Calculated properties

We ran HISS on an O vacancy with added 2 H near the interface of amorphous Al2O3 on SnO(001) (1.1 Å into the amorphous Al2O3 from interface 1) (remark: one site in one model; shallow levels aren't counted) and found that its charge state stable throughout the band gap of SnO is 0.00 e.